Within r2SCAN, scandium digermanate (C2/c, monoclinic) is found to have a density of 4.181 g/cm³, an average nearest-neighbour interatomic distance of 1.808 Å, an a-axis lattice constant of 6.576 Å, a b lattice parameter of 8.721 Å, a unit-cell parameter c of 9.854 Å and a lattice parameter β (conventional cell) of 102.6 degrees.
Fe9Al2Pt (P-3m1) was studied in r2SCAN, where its density equals 8.287 g/cm³, its average nearest-neighbour interatomic distance equals 2.576 Å, its a-axis lattice constant equals 5.195 Å, its unit-cell parameter c equals 6.443 Å and its ⟨d_NN⟩ (Pt site, 12-fold coordination) equals 2.630 Å.